When gaseous ScH (name: scandium monohydride) is calculated with r²SCAN-D4//ωB97X-D3(BJ) (remark: a ground state's spin is unsure), the electronic energy of the triplet state with respect to the singlet state is -0.02 eV. When gaseous Rh(EtCp)(C2H4) (name: (ethylcyclopentadienyl)(ethylene)rhodium) is calculated with r²SCAN-D4//ωB97X-D3(BJ), the electronic energy of the triplet state with respect to the singlet state is 0.35 eV. We ran ωB97M-V//ωB97X-D3(BJ) on gaseous Ir(iPr-amd) (name: (N,N'-diisopropylacetamidinato)iridium) and found that its electronic energy of the triplet state with respect to the singlet state is 0.25 eV. When gaseous Rh(dmae) (name: (2-dimethylaminoethoxo)rhodium) is calculated with ωB97M-V//ωB97X-D3(BJ) (remark: a ground state's spin is unsure; spin-contaminated), the electronic energy of the triplet state with respect to the singlet state is 0.04 eV. When gaseous OsO (name: osmium monoxide) is calculated with ωB97M-V//ωB97X-D3(BJ) (remark: a ground state's spin is unsure; spin-contaminated; lacks the spin-orbit correction), the electronic energy of the triplet state with respect to the singlet state is 0.00 eV and the electronic energy of the quintet relative to the singlet is 0.01 eV. When gaseous HfCpMe2⁻ (singlet, anion of: (cyclopentadienyl)dimethylhafnium) is calculated with PBE0-D3(BJ)//ωB97X-D3(BJ), the electronic energy of the triplet state with respect to the singlet state is 0.16 eV. When gaseous Zr(NH2)(NMe2) (name: amido(dimethylamido)zirconium) is calculated with B2GP-PLYP-D3(BJ)//ωB97X-D3(BJ) (remark: a ground state's spin is unsure), the electronic energy of the triplet state with respect to the singlet state is 0.03 eV. When gaseous La(iPr-fmd) (name: (N,N'-diisopropylformamidinato)lanthanum) is calculated with r²SCAN-D4//ωB97X-D3(BJ) (remark: a ground state's spin is unsure), the electronic energy of the triplet state with respect to the singlet state is -0.21 eV. We ran r²SCAN-D4//ωB97X-D3(BJ) on gaseous WF4 (name: tungsten tetrafluoride) and found that its electronic energy of the triplet state with respect to the singlet state is 0.52 eV. When gaseous MoO2(OiPr)⁻ (singlet, anion of: isopropoxodioxomolybdenum) is calculated with ωB97M-V//ωB97X-D3(BJ), the electronic energy of the triplet state with respect to the singlet state is 0.27 eV. When gaseous Mo(PhEt)(CO)2 (name: dicarbonyl(ethylbenzene)molybdenum) is calculated with r²SCAN-D4//ωB97X-D3(BJ), the electronic energy of the triplet state with respect to the singlet state is 0.35 eV. When gaseous WF3⁺ (singlet, cation of: tungsten trifluoride) is calculated with r²SCAN-D4//ωB97X-D3(BJ) (remark: a ground state's spin is unsure), the electronic energy of the triplet state with respect to the singlet state is 0.00 eV. When gaseous TaO(OH) (name: hydroxooxotantalum) is calculated with r²SCAN-D4//ωB97X-D3(BJ), the electronic energy of the triplet state with respect to the singlet state is 0.21 eV. We ran B2GP-PLYP-D3(BJ)//ωB97X-D3(BJ) on gaseous Ru(Me-amd)(CO)2⁺ (singlet, cation of: dicarbonyl(N,N'-dimethylacetamidinato)ruthenium) (remark: a ground state's spin is unsure) and found that its electronic energy of the triplet state with respect to the singlet state is 0.25 eV. We ran PBE0-D3(BJ)//ωB97X-D3(BJ) on gaseous Sb(SiH3)2⁺ (singlet, cation of: bis(silyl)antimony) and found that its electronic energy of the triplet state with respect to the singlet state is 0.17 eV. We ran PBE0-D3(BJ)//ωB97X-D3(BJ) on gaseous MoCp2(OH)⁺ (singlet, cation of: bis(cyclopentadienyl)(hydroxo)molybdenum) and found that its electronic energy of the triplet state with respect to the singlet state is 0.29 eV.